{"formula": "rhombohedral LaPd4In2Sn intermetallic", "sg": "No. 166", "xc": "r2SCAN meta-GGA", "volume per atom [Å³/atom]": 20}
{"formula": "fcc Ce", "xc": "r2SCAN meta-GGA", "electronic DOS at the Fermi energy [per eV per atom]": 1.59}
{"formula": "rhombohedral Mg2Hf2Rh3 intermetallic", "sg": "No. 166", "xc": "r2SCAN meta-GGA", "average Mg Bader charge [e]": 1.49, "average Hf Bader charge [e]": 1.58, "average Rh Bader charge [e]": -2.05}
{"formula": "rhombohedral potassium plutonium oxide (KPuO2)", "sg": "No. 166", "xc": "r2SCAN meta-GGA", "energy above the convex hull [meV atom⁻¹]": 0.0, "E_coh per atom [eV per atom]": 5.16, "ρ_calc [g/cm3]": 7.53, "formation energy with SOC [eV per atom]": -2.704}
{"formula": "tetragonal Ti4Ni15Ga intermetallic", "sg": "No. 123", "xc": "r2SCAN meta-GGA", "Drude plasma energy ħΩ_p [eV]": 2.03, "rms electron group velocity at E_F [×10⁵ m/s]": 2.42, "λ × ρ_0 [×10⁻¹⁶ Ω m²]": 41.0, "lowest plasma frequency ω_p [eV]": 1.44, "maximum plasma energy ħω_p [eV]": 2.27, "product of resistivity and electron mean free path along the most favourable axis [×10⁻¹⁶ Ω m²]": 32.6}
{"formula": "hexagonal CaAgTl intermetallic", "sg": "No. 187", "xc": "r2SCAN meta-GGA", "average Ca Bader charge [e]": 1.39, "average Ag Bader charge [e]": -0.65, "average Tl Bader charge [e]": -0.74}
{"formula": "monoclinic manganese niobium selenide (MnNbSe4)", "sg": "No. 12", "xc": "r2SCAN+rVV10", "ΔE_f [eV per atom]": -0.8}
{"formula": "triclinic FeGe(BO3)2", "sg": "No. 2", "xc": "r2SCAN+U shifted to the HSE06 gap", "E_onset (direct absorption, α = 1/μm) [eV]": 4.92, "calculated energy difference ΔE (absorption onset minus band gap) [eV]": 0.99, "E_onset (direct absorption, α = 10/μm) [eV]": 6.25, "direct optical absorption coefficient α at λ = 589 nm [per μm]": 0.00, "photovoltaic efficiency limit of a 0.5 μm film from direct optical transitions [%]": 0.0}
{"formula": "NiIrTe6", "sg": "R-3", "xc": "r2SCAN meta-GGA", "density of states at the Fermi level with spin-orbit coupling [per eV per atom]": 0.56}
{"formula": "monoclinic calcium rhodium tin germanide (Ca2RhSnGe)", "sg": "No. 12", "xc": "r2SCAN meta-GGA", "ε′(633 nm)": 3.2, "imaginary part of the relative permittivity at 633 nm": 19}
{"formula": "orthorhombic cesium gold plutonium sulfide (CsAuPuS3)", "sg": "No. 63", "xc": "r2SCAN+rVV10", "nearest-neighbour Au–S distance [angstrom]": 2.40, "nearest-neighbour Pu–S distance [angstrom]": 2.71, "nearest-neighbour Cs–S distance [angstrom]": 3.50}
{"formula": "orthorhombic Ti5RhGa6 intermetallic", "sg": "No. 71", "xc": "r2SCAN meta-GGA", "PDOS(E_F) of titanium 3d orbitals per eV per atom of Ti": 1.07, "PDOS(E_F) of rhodium 4d orbitals per eV per atom of Rh": 0.99, "PDOS(E_F) of gallium 4s orbitals per eV per atom of Ga": 0.033, "PDOS(E_F) of gallium 4p orbitals per eV per atom of Ga": 0.17}
{"formula": "trigonal indium zirconium sulfide (InZrS2)", "sg": "No. 164", "xc": "r2SCAN meta-GGA", "imaginary part of the interband dielectric function at 3 eV": 9.3, "imaginary part of the interband dielectric function at 5 eV": 7.9}
{"formula": "monoclinic Sc3Co2Ga7 intermetallic", "sg": "No. 10", "xc": "r2SCAN meta-GGA", "nearest-neighbour Co–Ga distance [angstrom]": 2.29, "nearest-neighbour Sc–Ga distance [angstrom]": 2.82}
{"formula": "tetragonal yttrium ruthenium platinum silicide (YRuPtSi2)", "sg": "No. 119", "xc": "r2SCAN meta-GGA", "mean imaginary part of the interband dielectric function from 800 to 2500 nm": 26}
{"formula": "AgCuF3", "sg": "C2/m", "xc": "r2SCAN meta-GGA", "nearest-neighbour Cu–F distance [angstrom]": 1.87, "nearest-neighbour Ag–F distance [angstrom]": 2.38}